crystal; space group; system; theory; surface energy [J/m^2]
Al16Zn8Li16Se39(100) surface; P1, #1; -; r2SCAN+rVV10; 0.74
Ni23Ge6Se4(010) surface; C222, #21; non-spin-polarized; r2SCAN meta-GGA; 0.17
AgBa3IO7(001) surface; Cmcm, #63; -; r2SCAN meta-GGA; 0.59
LiSi2BO6(101) surface; I-42d, #122; -; r2SCAN meta-GGA; 1.15